{"compound": "Al3Ti (titanium trialuminide)", "space_group": "I4/mmm", "system": "Ti_Al antisite paired with an Al interstitial, most stable configuration found, D0_22 phase", "method": "RPBE + dilute-defect thermodynamics with r2SCAN vibrations", "remark": "not checked against measurements", "log10 c_eq (per lattice site) at 400 °C, stoichiometric composition": -22.2, "log10 of the equilibrium defect concentration per lattice site at 400 °C with 0.2 at.% excess Al": -26.9, "log10 of the equilibrium defect concentration per lattice site at 400 °C with 0.2 at.% excess Ti": -17.6}